First-principles data

Q: What does PET-OMat-S+D3(BJ) (machine-learned potential) give for AlB2PAs2 (Imm2, no. 44)?
A: The compression modulus is 114 GPa.

Q: What does DFT-LDA give for neutral v_{Sc} (site 1 of 2) in In3Sc4N7 (Immm, no. 71) (28-atom supercell, elemental reference states) (remark: doubtful: it includes the strain energy of another functional's geometry)?
A: The energy of formation is 9.73 eV.

Task: estimate the r²SCAN result for Re_{Sr} (6-fold site) in Sr3SiO5 (P4/ncc, no. 130) (1 in every 12 substituted).
Answer: total spin magnetic moment of the cell 5 μ_B

Q: What does optB88-vdW give for PtLaMg (P4/nmm, no. 129)?
A: The DOS near E_F (about ±0.4 eV) is 0.705 states/eV per atom.

Q: What does GGA-PBEsol give for the Pt3Ca4 (10-11) surface (R-3m, no. 166) (t_film = 12.4 Å)?
A: The DOS near E_F (about ±0.2 eV) is 0.417 states/eV per atom.

Q: What does SOGGA give for a neutral Se-on-S antisite (site 2 of 4) in MgZn3S2Se2 (P3m1) (64-atom cell, from the pure elements) (remark: doubtful: it includes the strain energy of another functional's geometry)?
A: The energy of formation is 0.19 eV.

Q: What does HSE give for neutral v_{Ca} in MgCaF4 (C2/c, no. 15) (supercell size: 24 atoms)?
A: The calculated maximum bandgap in the neighbourhood of the Fermi energy is 6.228 eV, the calculated HOMO-LUMO gap is 0.129 eV, the total spin magnetic moment of the cell is 2 μ_B and the largest single-site spin moment (m_max) is 0.495 μ_B.

Task: estimate the r²SCAN result for the (100) surface of SrMgPd (Pnma) (11.3 Å film).
Answer: mean nearest-neighbour distance 2.844 Å, separation of the film's two opposite outermost atomic planes 10.46 Å and shortest interatomic contact 2.545 Å